{"formula": "SnO(SO4)", "sg": "C2/c, #15", "xc": "DFT-HSE06", "ε(0)": 7.9}
{"formula": "Hf2TiO6", "sg": "P21/c", "xc": "r²SCAN0", "ε(0)": 25.0}